r2SCAN run on monoclinic silver nickelate(100) surface (C2/m, No. 12), film thickness 5.2 Å finished: electron affinity = 4.97 eV
WC run on monoclinic Ga3AlBAs5(010) surface (Cm, No. 8), film thickness 5.8 Å finished: electron affinity = 5.00 eV
HISS run on YHBrI, neutral Br monovacancy in a sheet, 36-atom simulation cell (remark: doubtful) finished: electron affinity = 3.04 eV
r²SCAN+D3(BJ) run on hexagonal CaAlAsO(11-20) surface (P63mc, No. 186), film thickness 7.8 Å finished: electron affinity = 2.22 eV
r²SCAN+D3(BJ) run on monoclinic ordered In0.8Al0.2P0.8Sb0.2(11-20) surface (Cm, No. 8), film thickness 8.4 Å finished: electron affinity = 3.84 eV
PBEsol+U run on orthorhombic NiSbO2(110) surface (C2221, No. 20), film thickness 8.8 Å finished: electron affinity = 3.77 eV
r2SCAN run on Cs2IrCl4Br2 (I4/mmm), (100) surface, 3.7 Å film finished: electron affinity = 5.82 eV
rVV10 run on PoHgSe2 (C2/m), sheet, 2 layers finished: electron affinity = 4.45 eV
r²SCAN+D4 run on rhombohedral CsO3Br(11-20) surface (R3m, No. 160), film thickness 16.1 Å finished: electron affinity = 2.23 eV
BEEF-vdW run on Ge3SeTe2 (P3m1), (11-20) surface, 8.2 Å film finished: electron affinity = 4.26 eV
optB88-vdW run on monoclinic Ga4AlN3P2(100) surface (C2, No. 5), film thickness 15.4 Å finished: electron affinity = 4.95 eV
HSE06 run on tetragonal potassium uranate(001) surface (I4/mmm, No. 139), film thickness 19.8 Å finished: electron affinity = 0.85 eV
HSE06 run on tetragonal LiSr2RuO6(100) surface (I4/m, No. 87), film thickness 10.9 Å (remark: doubtful) finished: electron affinity = 5.53 eV
LDA run on CsO3Cl (R3m), (11-20) surface, 9.5 Å film finished: electron affinity = 1.34 eV
r²SCAN+rVV10 run on HgZnTe2 (Pmn21), (100) surface, 8.9 Å film finished: electron affinity = 3.85 eV
r²SCAN+D3(BJ) run on rhombohedral Sb2STe2 (R-3m, No. 166), 2D sheet, 2-layer-thick film finished: electron affinity = 4.23 eV
HSE06 run on HfSn2GeO8 (Immm), (001) surface, 10.0 Å film finished: electron affinity = 5.45 eV
PBEsol run on tetragonal AcZn2VN4(100) surface (I-42m, No. 121), film thickness 8.0 Å finished: electron affinity = 4.60 eV
PBEsol run on monoclinic CuBi3O6(110) surface (P2/m, No. 10), film thickness 9.5 Å finished: electron affinity = 5.04 eV
r2SCAN run on CaPb2Br6, Te substituting for Br (next to 3 Pb) in a sheet, 1 in 18 (remark: doubtful) finished: electron affinity = 6.17 eV
HISS+SOC run on rhombohedral Ga5N2P2Sb(11-20) surface (R3m, No. 160), film thickness 5.5 Å (remark: doubtful: this k-mesh is coarse for a metal) finished: electron affinity = 4.19 eV
HSE06 run on orthorhombic CsRbPdSe2(100) surface (Imm2, No. 44), film thickness 3.8 Å finished: electron affinity = 2.69 eV
r²SCAN+rVV10 run on triclinic ordered ReSe0.5Te1.5 (P-1, No. 2), 2D sheet, layer number N = 1 finished: electron affinity = 3.86 eV
r²SCAN+D3(BJ) run on tetragonal AcZnPO(100) surface (P4/nmm, No. 129), film thickness 14.3 Å finished: electron affinity = 2.57 eV